First-principles data

SrAuP (110) (space group P2$_1$3, no. 198), t$_{film}$ = 9.3 Å; HSEsol; calculated E$_g$^dir: 1.218 eV
HfZrSnS$_6$, point defect Ti$_\text{Sn}$ in a sheet, 1 out of 4; r2SCAN; ionization potential: 6.89 eV
KPbP (space group P6$_3$mc, no. 186), point defect V$_\text{Pb}^{0}$, 24-atom cell, μ$_i$ = μ$_i$(pure element); SevenNet-0 (machine-learned potential); ΔE$_f$: 1.38 eV
Zn$_2$SiGeP$_4$ (space group I$\bar{4}$, no. 82), point defect P$_\text{Zn}^{0}$ (site 1 of 2), 40-atom cell, μ$_i$ = μ$_i$(pure element); PBEsol; ΔE$_f$: 3.18 eV
BaMgAg (space group I4/mmm), (100) surface, 7.1 Å film; LDA; workfunction: 2.95 eV
TlFeBr4 (space group Pnna), (001) surface, 5.1 Å film; HISS (remark: not the ground state); magnetic moment: 0.83 μ_B/atom
ScCrS3 (space group R-3), Ca substituting for Sc, 1 in 6; optB88-vdW; total magnetic moment per cell: 17 μB; maximum local spin moment: 2.950 μB
Zr$_2$Ti$_2$N$_3$ (001) (space group C2/m, no. 12), t$_{film}$ = 10.2 Å; r²SCAN+rVV10+SOC (remark: doubtful: it includes the strain energy of another functional's geometry); surface energy σ: 2.37 J m-2